First-principles data

Within HSE06, the (110) face of L21 NbCo2Al (6.3-Å-thick slab) (remark: doubtful) is found to have an electron work function of 4.41 eV.

A (11-20)-oriented film of LaRhGe (slab thickness of about 8 Å, indexed in the ordered cell, Ge atoms nearest the surface replaced with Pb) was studied in LDA, where its electron work function equals 4.21 eV.

The (101) face of Ag2Cu3 [P4/mmm] (8.3-Å-thick slab) was studied in HSE06, where its electron work function equals 4.14 eV.

The (100) face of Mg2InBi [Pmmn] (8.0-Å-thick slab) was studied in rev-vdW-DF2 (remark: doubtful: the k-mesh, or the interpolation on it, may be too coarse), where its electron work function equals 3.79 eV.

The (110) face of MgHf2Zr [P4mm] (6.6-Å-thick slab) was studied in rev-vdW-DF2, where its electron work function equals 3.86 eV.

Within HISS, the (110) face of V3Ru [Fm-3m] (8.4-Å-thick slab) is found to have an electron work function of 4.91 eV.

Within BEEF-vdW, the (110) face of Pt3Zn2 [P4/mmm] (7.9-Å-thick slab) is found to have an electron work function of 5.14 eV.

The (10-10) face of MnAl5 [P6322] (4.1-Å-thick slab) was studied in PBEsol, where its electron work function equals 4.34 eV.

The (110) face of TiNb2Sn [F-43m] (4.6-Å-thick slab) was studied in WC, where its electron work function equals 4.05 eV.

Within r2SCAN, the (010) face of Hf2WTiO8 [Cmm2] (10.1-Å-thick slab) is found to have an electron work function of 3.91 eV.

A (010)-oriented film of InSn5 (t_film ≈ 14 Å, surface ∥ parent {110}_tet, Ge replacing the outermost Sn) was studied in AM05, where its electron work function equals 4.29 eV.

The (10-11) face of Ni3Cu2 [R-3m] (4.3-Å-thick slab) was studied in PBEsol, where its electron work function equals 4.81 eV.